| crystal | space group | case | theory | result |
|---|---|---|---|---|
| O2SnZn | No. 11 | external pressure of 5 GPa | r2SCAN+D3(BJ) | maximum first-shell bond length around tin 2.247 Å; ΔV/V -7.189 % |
| η-AuSn4 | No. 68 | - | r²SCAN | maximum first-shell bond length around tin 3.069 Å |